DFT results

Calculations on hcp Ru (202̄1)[12̄10] symmetric tilt grain boundary containing Mg (area per solute atom of 0.72 nm²) with RPBE (remark: the same calculation in r2SCAN missed its lab check) yield a segregation energy from a substitutional site in bulk Ru (negative if bound) (most stable site) of -0.94 eV.
With DFT-r2SCAN, we obtain for nickel at the coincidence-lattice interface between the (0001) face of Ru and the (001) face of TiN (Ru replaced by a solute atom 1.2 Å from the interface, coverage one solute per 1.01 nm², 16 and 11 surface cells matched, relative rotation 4.3°, TiN strained 3.1% and -0.2%) (remark: not checked against measurements; an idealized interface, with no sites tried inside the TiN) a segregation energy from a substitutional site in bulk Ru (negative if bound) of -0.57 eV.